Simulation summary

- trigonal Cu2InGaO4 (P-3m1), +1% uniaxial strain parallel to [0001]: PBE electron effective mass 0.44 m_e
- hexagonal Ta2NbN3 (P-6): MS2 (remark: doubtful: it includes the strain energy of another functional's geometry) formation energy -1.2 eV/atom
- hexagonal aluminium selenide (Al2Se3) (P61): PBEsol density 3.997 g/cm³, mean distance to the nearest neighbour 2.393 Å, lattice constant a 6.809 Å, lattice constant c 18.06 Å, mean distance from the Al site to its first shell of neighbours 2.467 Å [expt.: Al2Se3 (α): density 3.91 g/cm³]
- HfZrO4 (Pban): PBEsol energy relative to the P-4m2 order -0.770 meV/atom